First-principles data

With transition-state theory on ωB97M(2)//PBE0-D3(BJ), we obtain for the gas-phase reaction Rh(MeCp)(cod) + NH3 → Rh(NH2)(cod) + MeCpH (cod: 1,5-cyclooctadiene) (remark: not checked against measurements; the saddle lies below the separated products; the barrier from the reactants' complex may be much higher) a common logarithm of the pseudo-unimolecular rate constant in s⁻¹ at 200 °C with the co-reactant at 100 Pa of -17.1, a common logarithm of the pseudo-unimolecular rate constant in s⁻¹ at 300 °C with the co-reactant at 100 Pa of -13.0 and a common logarithm of the pseudo-unimolecular rate constant in s⁻¹ at 400 °C with the co-reactant at 100 Pa of -10.7.